DFT results

HSE06-D3(BJ)//r²SCAN+rVV10 run on a-Si3N4 with 4.3 NH2/nm² and 4.3 NH/nm², reaction N-H* + Mo(C6H6)2 → N-Mo(C6H6)(C6H6·H)*, 1.16 nm² surface unit cell (remark: r2SCAN+rVV10 missed its lab check on barriers; a lower path may exist; an approximate top, which may be no true saddle; its edge-sharing tetrahedra may be unusually reactive; one patch of a glass that a learned potential made; the slab has a lower form) finished: activation energy from the adsorbed state = 1.96 eV
r²SCAN+rVV10 run on α-cristobalite SiO2(101) with 4.9 single silanols per nm², after adsorbing 4.9 HF per nm², 1.63 nm² cell finished: Q_Bader (mean) of added H bound to 1 O = 0.64 e, mean H-O bond length for added hydrogen bonded to 1 O = 0.994 angstrom
RPBE//rev-vdW-DF2 run on the reaction CH3CCH2* → CH3CCH* + H* on Si-terminated C54-TiSi2(111) (remark: not checked against measurements) finished: ΔE_rxn (species adsorbed separately) = -0.04 eV
LAK on r²SCAN geometries run on low-density amorphous InGaZnO4 (5.24 g/cm³), In atom (bonded to 5 O; 3.88 Å from the defect) at an O vacancy holding two H (charge 0; as two H on metals; the missing O was bonded to 2 Ga and 1 Zn; nearest metals Ga at 1.9 Å, Zn at 2.1 Å, Ga at 2.2 Å, In at 3.4 Å and Ga at 3.7 Å) (remark: such values missed their lab check, which had only other elements; a learned potential made the glass) finished: C_Q (e²qQ/h) of ¹¹⁵In = 284 MHz
r²SCAN+rVV10//rev-vdW-DF2 run on dissociation of adsorbed CH3C(CH3)NH into adsorbed CH3C(CH3)N and H on Mo(111) (remark: the same calculation in rev-vdW-DF2 missed its lab check) finished: transition-state energy relative to the adsorbed reactant = 1.07 eV, ETS − E(gas-phase reactant) = -1.26 eV
CCSD(T)//ωB97X-D3(BJ) run on gas-phase DEA channel Ru(CO)(PF3) + e⁻ → Ru(CO)⁻ + PF3 (remark: not checked against measurements; some of this molecule's thresholds have a large triples correction; a ground state's spin is unsure; spin-contaminated) finished: Eth (thermochemical, 0 K) = 0.56 eV
HSE06 ΔSCF on r²SCAN+rVV10 geometries run on (001)-oriented monoclinic HfO2 after surface hydroxylation (7.6 × 10¹⁴ OH/cm² in bridging sites), surface Hf atom (bonded to 7 O; 1.5 Å below the surface's top heavy atom; one of 4 alike) (remark: its lab check passed, but had no case like this; less sure for a transition metal in a compound) finished: Hf 4f7/2 binding energy shift relative to the substrate peak = 0.15 eV
HISS run on Ga dangling bond with two As and one O back-bond near the Al2O3/cation-terminated In0.5Ga0.5As(001) interface, 0.5 Å into the In0.5Ga0.5As from interface 2, the lower cation-terminated (001) face of In0.5Ga0.5As against Al2O3, total charge 0, reaction: Ga• + H2O → Ga-OH + H (remark: one path at one site in one model; the released atom ends up bonded, not free; the products have a lower arrangement; not checked against measurements) finished: ETS − EFS = 0.37 eV
scalar-relativistic LDA run on isolated neutral B–N diatomic system, lowest state found, referenced to the free atoms (remark: not checked against measurements) finished: E_int at R = 0.25 Å = 562.0 eV, E_int at R = 0.3 Å = 373.3 eV, E_int at R = 0.35 Å = 259.5 eV, E_int at R = 0.4 Å = 188.0 eV, E_int at R = 0.45 Å = 140.9 eV, E_int at R = 0.5 Å = 108.4 eV
RPBE + transition-state theory with r²SCAN vibrations run on Ni2Si (dinickel silicide) (Pnma), exactly stoichiometric (remark: the same calculation in r2SCAN missed its lab check on diffusion in compounds; a lower path may exist) finished: Ea of the formula-unit net-transport diffusivity (not tracer) at 300 °C, ∥ b = 2.52 eV, log10 of the mass-transport (not tracer) diffusion coefficient of whole formula units in cm²/s at 100 °C along the b axis = -35.8, log10 of the mass-transport (not tracer) diffusion coefficient of whole formula units in cm²/s at 300 °C along the b axis = -24.0, log10 of the mass-transport (not tracer) diffusion coefficient of whole formula units in cm²/s at 400 °C along the b axis = -20.7
PBEsol on r²SCAN geometries run on SiC (silicon carbide) (F-43m), S substituting for Si at the (110) antiphase boundary, laterally displaced from the ideal structure, net charge 0 e (e > 0) (remark: not checked against measurements) finished: E_seg at the site nearest the fault plane, negative for binding = -1.807 eV
DD-r²SCAN run on monoclinic zirconia (P21/c), sulfur replacing oxygen, O site in a shell of 3 Zr, mean radius 2.09 Å, charge states +2 and +1 with net moments of 0 μB and 1 μB respectively (remark: it has rearranged away from the named sites; a lower electronic state was found; one charge is never the lowest (negative U); the host also self-traps holes; such values missed their lab check) finished: vertical optical emission energy, defect to valence band, charge +1 before capture = 0.50 eV, vertical photoionization energy for hole emission from charge state +2 = 5.11 eV